| Compound | Space group | Method | ρλ along the worst axis [×10⁻¹⁶ Ω m²] |
|---|---|---|---|
| Cu4 La1 Mg1 Sc2 | R-3m | r2SCAN | 17.6 |
| Er5 Ir4 Si10 | P4/mbm | r2SCAN | 47.3 |